Computed values

Task: estimate the PBEsol result for the L12 MnNi₃(111) surface (4.0 Å film).
Answer: vacuum work function 4.85 eV

Q: What does HSE06 give for the (100) surface of Ru2GeSi (P21) (14.4 Å film)?
A: The vacuum work function is 4.73 eV.

Q: What does PBE+D3(BJ) give for a sheet of HfNbSe₄ (No. 10) (1 layer)?
A: The vacuum work function is 4.97 eV.

Q: What does PBE+D4 give for the (100) surface of CaN2 (I4/mmm) (7.1 Å film)?
A: The vacuum work function is 2.50 eV.

Q: What does PBE give for a (100) film of GaSn (about 11 Å thick, with Pb for the outermost Sn)?
A: The vacuum work function is 3.91 eV.

Task: estimate the SCAN result for a (100) film of W₂MoSi₆ (about 12 Å thick ({112} on the underlying tetragonal axes)).
Answer: vacuum work function 4.82 eV

Q: What does PBEsol give for the (001) surface of rock-salt TiN (Fm-3m) (4.2 Å film)?
A: The vacuum work function is 2.67 eV.
In experiments on TiN (Fm-3m), the work function is 3.74 eV.

Task: estimate the vdW-DF-cx result for a sheet of ZrSnSe₄ (No. 10) (2 layers).
Answer: vacuum work function 5.96 eV

Task: estimate the r2SCAN+rVV10 result for the Ni₂PI(100) surface (No. 31) (5.2 Å film).
Answer: vacuum work function 5.41 eV

Task: estimate the WC result for a (110) film of PtFe (about 8 Å thick, with Mn for the outermost Fe).
Answer: vacuum work function 4.60 eV

Task: estimate the PBEsol result for the V₂CN(110) surface (No. 123) (6.2 Å film).
Answer: vacuum work function 4.07 eV

Q: What does PW91 give for the TaWMo₂(010) surface (No. 35) (11.4 Å film)?
A: The vacuum work function is 4.65 eV.

Task: estimate the LDA result for a sheet of In₃Te₄ (No. 166) (1 layer).
Answer: vacuum work function 5.11 eV

Q: What does PBEsol give for the PdNi₄(001) surface (No. 12) (10.6 Å film)?
A: The vacuum work function is 4.75 eV.

Q: What does r2SCAN give for the C49 zirconium disilicide(110) surface (14.3 Å film)?
A: The vacuum work function is 3.04 eV.
Experiment gives ZrSi2 (Cmcm) a work function of 4.1 eV.

Task: estimate the PBEsol result for the monoclinic copper(II) fluoride(010) surface (4.6 Å film).
Answer: vacuum work function 7.26 eV

Task: estimate the PBEsol result for a (001) film of AlAs (about 8 Å thick, with In for the outermost Al).
Answer: vacuum work function 4.39 eV

Q: What does PBEsol give for the orthorhombic platinum silicide(001) surface (No. 62) (14.8 Å film)?
A: The vacuum work function is 4.80 eV.
In experiments on PtSi (Pnma), the work function is 5.4 eV (approximate mid-value of reported values).

Task: estimate the RPBE result for the (001) surface of Li3Mg2 (C2/m) (8.9 Å film).
Answer: vacuum work function 3.01 eV

Q: What does optB88-vdW give for the (001) surface of Ag2Cd (Immm) (9.0 Å film)?
A: The vacuum work function is 4.20 eV.

Task: estimate the LDA result for a sheet of Fe2AsCl (P4mm) (1 layer) (remark: doubtful).
Answer: vacuum work function 5.41 eV

Q: What does PBE give for the CoNiSi₄(101̄0) surface (No. 166) (6.5 Å film)?
A: The vacuum work function is 4.84 eV.

Q: What does r2SCAN give for a (11-20) film of AsP (about 9 Å thick, with Ge for the outermost As)?
A: The vacuum work function is 4.89 eV.

Q: What does PBE give for the (111) surface of CeSn3 (Pm-3m) (5.4 Å film)?
A: The vacuum work function is 3.62 eV.